DFT results

[DFT-r2SCAN] Sc6Sn2C (space group Fm-3m): n(C 2p) per atom summed over filled states = 3.5, band center ε_2p − EF of occupied C states = -3.21 eV
[DFT-r2SCAN] tetragonal Cr3 Ge1 N1 (space group #115): n(N 2p) per atom summed over filled states = 4.3, band center ε_2p − EF of occupied N states = -5.86 eV